Computed values

- ZrS₂, atomically thin sheet, -0.75% in-plane biaxial strain: SevenNet-l3i5 (machine-learned potential) energy relative to the unstrained cell 1.218 meV/atom, mean in-plane stress, positive in tension -0.672 N/m